With scalar-relativistic CCSD(T), we obtain for the Al + Sr system (two neutral atoms in free space) (most stable electronic state found, E = 0 for the dissociated atoms) (remark: not checked against measurements) an interaction energy ΔE_int at 0.25 Å of 5796.6 eV, an interaction energy ΔE_int at 0.3 Å of 3775.6 eV, an interaction energy ΔE_int at 0.35 Å of 2583.5 eV, an interaction energy ΔE_int at 0.4 Å of 1849.6 eV, an interaction energy ΔE_int at 0.45 Å of 1371.8 eV and an interaction energy ΔE_int at 0.5 Å of 1031.2 eV. With scalar-relativistic Hartree-Fock, we obtain for the He + Bi system (two neutral atoms in free space) (most stable electronic state found, E = 0 for the dissociated atoms) (remark: not checked against measurements; lacks spin-orbit coupling, which matters here) an interaction energy ΔE_int at 2 Å of 1.797 eV, an interaction energy ΔE_int at 2.2 Å of 1.061 eV, an interaction energy ΔE_int at 2.4 Å of 0.626 eV, an interaction energy ΔE_int at 2.6 Å of 0.369 eV, an interaction energy ΔE_int at 2.8 Å of 0.216 eV and an interaction energy ΔE_int at 3 Å of 0.127 eV.